Computed values

Task: estimate the PBE0-D3(BJ)//ωB97X-D3(BJ) result for the gas-phase dissociation Mo(NtBu)(OH) → Mo(OH) + NtBu (remark: not checked against measurements).
Answer: ΔE_diss(0 K) 4.70 eV

Q: What does DFT-r2SCAN give for TiSi₂ in Fddd (C54 structure, axes b < a < c, in shear on (001) along [100], other stresses relaxed)?
A: The volumetric strain at a shear strain of 1.4% is 0.0 %, the volumetric strain at a shear strain of 3.5% is 0.0 %, the volumetric strain at a shear strain of 7% is 0.0 %, the volumetric strain at a shear strain of 10.5% is 0.0 %, the volumetric strain at a shear strain of 14% is 0.0 % and the volumetric strain at a shear strain of 17.5% is 0.0 %.

Q: What does PBEsol on r2SCAN+rVV10 geometries give for a short-circuited Mo(110)/Hf₀.₅Zr₀.₅O₂(001)/Mo(110) capacitor with a polar Pca2_1 film (8 cation planes thick, ordered alloy, bcc Mo strained to fit the film, abrupt single-domain model, polarization counted from cubic fluorite, with 1/6 O added for each outermost cation at its top interface, polarized away from the top interface) (remark: not checked against measurements)?
A: The top-interface CBO shift from the stoichiometric-interface value is -0.16 eV.

Task: estimate the DFT-HSE06 result for an interstitial B atom in AlAs (charge +1) (remark: from a small supercell, whose images affect the defect strongly).
Answer: distance between B and its nearest As neighbour 1.84 angstrom, bond-stretching force constant k between B and its nearest As neighbor 24.6 eV/Å², distance between B and its nearest Al neighbour 2.03 angstrom, bond-stretching force constant k between B and its nearest Al neighbor 13.7 eV/Å², d(B–Al) for the 2nd–4th nearest Al atoms 3.12 angstrom and B–Al stretching force constant for the 2nd to 4th nearest Al atoms 0.6 eV/Å²

Q: What does ωB97M-V//ωB97X-D3(BJ) give for the CrCl₂ + O⁺ + 2e⁻ channel in the electron ionization of gas-phase CrOCl₂ (remark: not checked against measurements; unsure, as CCSD(T) disagrees)?
A: The thermochemical threshold at 0 K is 18.16 eV.

Task: estimate the B2GP-PLYP-D3(BJ)//ωB97X-D3(BJ) result for the gas-phase dissociative electron attachment e⁻ + HfF4(NHMe2) → HfF3(NHMe2)⁻ + F (remark: not checked against measurements).
Answer: thermochemical threshold at 0 K 6.52 eV

Task: estimate the DFT-HSE06 result for C on As's site in free-standing monolayer arsenene (buckled honeycomb) (remark: such sites, shapes and spins missed their lab check).
Answer: net spin magnetic moment (q = +1) 0.0 μ_B, C–As bond length to the nearest neighbor (q = +1) 1.94 angstrom, Bader charge of C for the defect in charge state +1 -1.02 e, net spin magnetic moment (q = 0) 1 μ_B, C–As bond length to the nearest neighbor (q = 0) 1.97 angstrom and Bader charge of C for the defect in charge state 0 -1.05 e

Task: estimate the PBEsol ΔSCF on r2SCAN+rVV10 geometries result for a W atom (bonded to 6 F, and to O of the surface) of intact adsorbed WF6 on Mo(110), with half a layer of O in threefold hollows (2×1) (coverage 0.89 per nm²) (remark: not checked against measurements; less sure for a transition metal in a compound).
Answer: tungsten 4f7/2 core-electron binding energy shift (ΔCEBE) from W bonded to 6 F in gaseous WF₆, after addition of the work function of the surface without adsorbate -5.25 eV